Computed values

Task: estimate the r2SCAN+U (on a learned potential's structures, which DFT didn't relax again where its forces were small, with any size correction from that potential's own relaxations) result for CrMgNa₂F₇ weberite.
Answer: V_F hopping barrier E_mig for the easiest percolating pathway 0.607 eV

Q: What does r2SCAN+U (on a learned potential's structures, which DFT didn't relax again where its forces were small, with any size correction from that potential's own relaxations) give for PrCrF₆ (praseodymium chromium fluoride) (Fm3̄m, No. 225)?
A: The V_F hopping barrier E_mig for the easiest percolating pathway is 0.77 eV.